First-principles data

[LDA] VSnS4 [P2/m]: largest spin moment on one atom = 0.519 μB
[PBEsol] Al3PAsSb [P3m1, no. 156], neutral antimony vacancy, 24-atom simulation cell: largest spin moment on one atom = 0.079 μB